[r2SCAN] LiGaGe2N4 in Pc: lattice thermal conductivity along the most conductive direction at room temperature (BTE, r2SCAN) = 69.26 W/m-K, increase in κ_L from natural abundance to isotopically pure at room temperature in r2SCAN = 10.6 %
[r2SCAN] Ac2O3 in C2/m, temperature: 300: lattice thermal conductivity along the most conductive direction at room temperature (BTE, r2SCAN) = 2.19 W/m-K, isotopically pure average lattice thermal conductivity at room temperature (r2SCAN, BTE) = 1.67 W/m-K, τ_4ph⁻¹/τ_tot⁻¹ for heat-carrying modes (r2SCAN-BTE, T = 300 K) = 16.5 %, Λ_50 at room temperature (phonon BTE, r2SCAN) = 10.8 nm, lattice thermal conductivity κ_a at room temperature from r2SCAN BTE calculations = 1.39 W/m-K, lattice thermal conductivity along the b axis at room temperature (BTE, r2SCAN) = 2.19 W/m-K
[r2SCAN] Be2B2O5 in Cm, temperature: 300: lattice thermal conductivity along the most conductive direction at room temperature (BTE, r2SCAN) = 158.32 W/m-K, isotopically pure average lattice thermal conductivity at room temperature (r2SCAN, BTE) = 105.26 W/m-K, τ_4ph⁻¹/τ_tot⁻¹ for heat-carrying modes (r2SCAN-BTE, T = 300 K) = 2.0 %, Λ_50 at room temperature (phonon BTE, r2SCAN) = 93.0 nm, lattice thermal conductivity κ_a at room temperature from r2SCAN BTE calculations = 76.43 W/m-K, lattice thermal conductivity along the b axis at room temperature (BTE, r2SCAN) = 158.32 W/m-K
[r2SCAN+rVV10] alpha-tin monosulfide in Pnma, temperature: 300: lattice thermal conductivity along the most conductive direction at room temperature (BTE, r2SCAN) = 4.20 W/m-K, isotopically pure average lattice thermal conductivity at room temperature (r2SCAN, BTE) = 2.52 W/m-K, τ_4ph⁻¹/τ_tot⁻¹ for heat-carrying modes (r2SCAN-BTE, T = 300 K) = 10.2 %, Λ_50 at room temperature (phonon BTE, r2SCAN) = 12.7 nm, lattice thermal conductivity κ_a at room temperature from r2SCAN BTE calculations = 1.43 W/m-K, lattice thermal conductivity along the b axis at room temperature (BTE, r2SCAN) = 4.20 W/m-K [observed: thermal conductivity 3.03 W/(m K) (single crystal, 298 K, lattice part, before Se alloying)]